Simulation summary

1. p(2×1)-O/Mo(110) (0.5 ML, threefold hollow), surface Mo atom (bonded to H, O and 10 Mo; 1.1 Å below the adsorbate-free surface's top heavy atom) beside reacted acetylacetone (enol) (split into C5H7O2 (on Mo) and H (on Mo)), coverage 0.89 per nm²: r2SCAN+rVV10 (remark: other products may be lower) d(Mo–H) 1.87 Å, d(Mo–O) 2.04 Å, smallest bond length d(Mo–Mo) 2.65 Å, largest bonded Mo–Mo distance 3.18 Å